Simulation summary

PBEsol gives the Ag_Rh defect in Y₃RhSi₃ (P1̄, No. 2) (1 in 4) a density of states within about 0.4 eV of the Fermi level of 0.585 states/eV per atom.

rVV10 predicts that GeSiS₃ (P2₁/c, No. 14) has a hole mass (harmonic mean over directions) of 1.227 m_e, a shear modulus (Hill average) of 14.35 GPa, a Young's modulus (Hill average) of 35.86 GPa and a Poisson's ratio (Hill average) of 0.249.

r²SCAN+rVV10 gives a (101̄0)-oriented surface of Pd₂NiTe₆ (P3̄1m, No. 162) (6.0 Å film) a work function of 4.92 eV.

HSEsol predicts that SrNi2ZnF8 (Cmmm) has a magnetic moment of 0.33 μB/atom.

HSE06 predicts that Ca2Pd3Si (R-3m) has an elastic constant C33 of 188.5 GPa, an elastic constant C44 of 21.06 GPa and a Poisson's ratio (Hill average) of 0.334.

CAM-B3LYP+SOC predicts that MgZn₃STe₃ (Pm, No. 6) has a calculated widest gap near the Fermi level of 3.833 eV and a calculated gap between filled and empty levels of 3.833 eV.

r²SCAN+SOC gives the W_Sc defect (site 1 of 3) in Sc₇P₃ (P6₃mc, No. 186) (1 in 28) a substitution energy of 1.05 eV.

HSE06+D3 predicts that an atomically thin sheet of TeSe₂ (C2, No. 5) (5 layers) has a mean distance to the nearest neighbour of 2.434 Å, a height between the outermost atoms of 18.16 Å and a mean spacing of the layers of 4.100 Å.

MVS predicts that a (001)-oriented surface of Hf₂Ir (I4/mmm, No. 139) (5.2 Å film) (remark: doubtful) has a work function of 3.66 eV.

HISS predicts that the W_Sc defect (5-fold site) in Sc₂Te (I4/mmm, No. 139) (1 in 20) has a density of states within about 0.4 eV of the Fermi level of 0.628 states/eV per atom.

vdW-DF2 predicts that the (10-10) surface of TiIrP (P-62m) (16.1 Å film) has a work function of 4.37 eV.

r2SCAN predicts that a (100)-oriented surface of ScHfCu (P4/nmm, No. 129) (6.3 Å film) has a work function of 3.35 eV.

HSE06 gives a (001)-oriented surface of ZrTa₈Nb₂ (C2/m, No. 12) (21.4 Å film) a calculated band gap of 0.00 eV.

r2SCAN predicts that the P_Te defect in Y₅Te (P4/mmm, No. 123) (1 in 4) has a substitution energy of 0.34 eV.

HSE06 gives the Vac_Mg⁰ defect in Mg₂La₃In₄ (C2/m, No. 12) (36-atom cell) a density of states within about 0.4 eV of the Fermi level of 0.507 states/eV per atom.

PBEsol gives a (110)-oriented surface of Ca₂Pd₆Sb (C2/m, No. 12) (9.7 Å film) a work function of 3.40 eV.

r²SCAN+D3(BJ) predicts that a neutral Ba vacancy in Ba2CdTeO6 (Fm-3m) (30-atom cell, from the pure elements) has a formation energy of 10.49 eV.

AM05 predicts that the Mg_Si defect (site 4 of 5) in 15R-SiC (R3m, No. 160) (1 in 35) (remark: doubtful: it includes the strain energy of another functional's geometry) has a substitution energy of 4.75 eV.

r²SCAN+rVV10 predicts that the N_O defect in HHgOF (P2₁2₁2₁, No. 19) (1 in 8) has a substitution energy of 3.67 eV.

PBEsol gives the Siᵢ⁰ defect in LaRhPdSi₂ (I4̄m2, No. 119) (25-atom cell) a density of states within about 0.4 eV of the Fermi level of 0.553 states/eV per atom.

r2SCAN gives V5SeS3 (Cm) a formation energy of -0.98 eV/atom.

vdW-DF3-opt1 predicts that ordered CdS₀.₇₅Te₀.₂₅ (Cm, No. 8) (remark: doubtful: the gap is so narrow that the bands may be inverted) has a hole mass (harmonic mean over directions) of 0.166 m_e.

HSE06 predicts that the Al_In defect (site 3 of 3) in Sc₃In₅ (Cmmm, No. 65) (1 in 20) has a density of states within about 0.4 eV of the Fermi level of 0.456 states/eV per atom.

HSE06 predicts that the Ca_Mg defect in MgGeP₂ (I4̄2d, No. 122) (1 in 8) has a calculated widest gap near the Fermi level of 2.011 eV and a calculated gap between filled and empty levels of 2.011 eV. As measured, undoped MgGeP2 (sphalerite, F-43m) has a band gap of 2.0 eV.

OFR2 gives a (100)-oriented surface of InP (P4₂/mnm, No. 136) (17.9 Å film) a calculated band gap of 1.11 eV. As measured, bulk InP (phase not stated) has a band gap of 1.41 eV (77 K, direct).

MS-PBEl predicts that Fe₆GeGa (P6̄m2, No. 187) (remark: doubtful: it includes the strain energy of another functional's geometry) has a formation energy of -0.16 eV/atom.

PBEsol predicts that a (010)-oriented surface of Ba₄Ag₂N (P2₁/m, No. 11) (3.8 Å film) (remark: doubtful: the cells may differ in a second way, such as a distortion that only some of them made, so their differences needn't come from the stated change) has a work function of 2.34 eV.

r2SCAN predicts that the Sb_S defect (next to 2 Te and 1 Zr) in a sheet of ZrTeS₄ (1 in 48) (remark: doubtful: the cells may differ in a second way, such as a distortion that only some of them made, so their differences needn't come from the stated change) has an ionization potential of 6.25 eV.

HISS gives a (112̄0)-oriented surface of CsCaSbBr₆ (P312, No. 149) (3.7 Å film) an ionization potential of 7.07 eV.

N12-SX predicts that a (010)-oriented surface of CaO₂ (Pna2₁, No. 33) (5.4 Å film) has an electron affinity of 1.13 eV.

MS0 gives the Cd_Ga defect in LaAuGa₂Al₄ (P4/mmm, No. 123) (1 in 8) a density of states within about 0.4 eV of the Fermi level of 0.241 states/eV per atom.

MS1 gives the (100) surface of InGaTe3 (C2) (6.4 Å film) (remark: doubtful: it includes the strain energy of another functional's geometry) a surface energy of 0.18 J/m2.